When NTi$_{2}$Zn MAX phase is calculated with r2SCAN meta-GGA, the plasma energy ħω_p is 3.7 eV, the ⟨v_F²⟩^(1/2) is 0.38 ×10⁶ m/s, the N(E$_{F}$) for both spins is 0.46 per eV per atom, the electron–phonon coupling constant λ is 0.46, the electron-phonon coupling parameter for transport is 0.52 and the energy below which phonons contribute 50% of the transport coupling constant λ$_{tr}$ is 12 meV.
When Ag$_{2}$Au$_{3}$ [I4/mmm, tetragonal] is calculated with PBEsol with spin–orbit coupling, the plasma energy ħω_p is 7.8 eV, the ⟨v_F²⟩^(1/2) is 1.18 ×10⁶ m/s, the N(E$_{F}$) for both spins is 0.28 per eV per atom, the electron–phonon coupling constant λ is 0.16, the electron-phonon coupling parameter for transport is 0.16 and the energy below which phonons contribute 50% of the transport coupling constant λ$_{tr}$ is 10 meV.
When LaOs2Si2 [I4/mmm] is calculated with r2SCAN meta-GGA, the ħω_p,a is 3.4 eV and the ħω_p,c is 5.5 eV.
When AuPdPtTi [I$\bar{4}$m2, tetragonal] is calculated with PBEsol with spin–orbit coupling, the plasma energy ħω_p is 4.1 eV, the ⟨v_F²⟩^(1/2) is 0.51 ×10⁶ m/s, the N(E$_{F}$) for both spins is 0.38 per eV per atom, the electron–phonon coupling constant λ is 0.16, the electron-phonon coupling parameter for transport is 0.17 and the energy below which phonons contribute 50% of the transport coupling constant λ$_{tr}$ is 19 meV.
When L21 Au$_{2}$HfIn is calculated with r2SCAN meta-GGA, the plasma energy ħω_p is 5.7 eV, the ⟨v_F²⟩^(1/2) is 0.94 ×10⁶ m/s, the N(E$_{F}$) for both spins is 0.27 per eV per atom, the electron–phonon coupling constant λ is 0.47, the electron-phonon coupling parameter for transport is 0.52 and the energy below which phonons contribute 50% of the transport coupling constant λ$_{tr}$ is 6.0 meV.
When Co$_{3}$Si$_{7}$Y$_{3}$ [Amm2, orthorhombic] is calculated with r2SCAN meta-GGA, the plasma energy ħω_p is 3.4 eV, the ⟨v_F²⟩^(1/2) is 0.41 ×10⁶ m/s, the N(E$_{F}$) for both spins is 0.44 per eV per atom, the electron–phonon coupling constant λ is 0.81, the electron-phonon coupling parameter for transport is 0.87 and the energy below which phonons contribute 50% of the transport coupling constant λ$_{tr}$ is 11 meV.
We ran r2SCAN meta-GGA on Ni3Ga7 [Im-3m] and found that its plasma energy ħω_p is 4.9 eV, its ⟨v_F²⟩^(1/2) is 0.83 ×10⁶ m/s, its N(E$_{F}$) for both spins is 0.20 per eV per atom, its electron–phonon coupling constant λ is 0.31, its electron-phonon coupling parameter for transport is 0.32 and its energy below which phonons contribute 50% of the transport coupling constant λ$_{tr}$ is 13 meV.
We ran r2SCAN meta-GGA on gamma-MoC [P-6m2] and found that its plasma energy ħω_p is 4.2 eV, its ⟨v_F²⟩^(1/2) is 0.60 ×10⁶ m/s, its N(E$_{F}$) for both spins is 0.19 per eV per atom, its electron–phonon coupling constant λ is 0.18, its electron-phonon coupling parameter for transport is 0.19 and its energy below which phonons contribute 50% of the transport coupling constant λ$_{tr}$ is 62 meV. Experiment gives MoC (phase not stated) an electron–phonon coupling constant of 0.67.
When Al$_{8}$Si [I4/mmm, tetragonal] is calculated with r2SCAN meta-GGA, the plasma energy ħω_p is 10.8 eV, the ⟨v_F²⟩^(1/2) is 1.38 ×10⁶ m/s, the N(E$_{F}$) for both spins is 0.37 per eV per atom, the electron–phonon coupling constant λ is 0.54, the electron-phonon coupling parameter for transport is 0.48 and the energy below which phonons contribute 50% of the transport coupling constant λ$_{tr}$ is 23 meV.
We ran PBEsol with spin–orbit coupling on YAuSn [P63mc] and found that its ħω_p,a is 1.9 eV and its ħω_p,c is 1.2 eV.
We ran PBEsol with spin–orbit coupling on Ta$_{2}$Te [P4/nmm, tetragonal] and found that its plasma energy ħω_p is 2.5 eV, its ⟨v_F²⟩^(1/2) is 0.25 ×10⁶ m/s, its ω$_{log}$ is 12 meV, its coupling-weighted RMS phonon energy is 14 meV, its λ⟨(ħω)²⟩ is 130 meV² and its phonon energy at which the cumulative electron-phonon coupling λ(ω) reaches half its total is 12 meV.
When CuIn$_{3}$La$_{3}$Pt$_{2}$ [P$\bar{6}$2m, hexagonal] is calculated with PBEsol with spin–orbit coupling, the plasma energy ħω_p is 3.3 eV, the ⟨v_F²⟩^(1/2) is 0.42 ×10⁶ m/s, the ω$_{log}$ is 10 meV, the coupling-weighted RMS phonon energy is 12 meV, the λ⟨(ħω)²⟩ is 52 meV² and the phonon energy at which the cumulative electron-phonon coupling λ(ω) reaches half its total is 10 meV.